Calculated properties

compound, case, method, remark, E_vac − E_CBM(bulk) averaged over both faces [eV]
a free-standing (001) film of 6 cation layers cut from monoclinic (P21/c) HfO2, with 2 H2O taken up on each face per 26 Å² cell, one-shot HSE06 on r2SCAN+rVV10 orbitals and geometries, not checked against measurements; sensitive to the arrangement of H; the k-mesh can miss a band edge, 1.25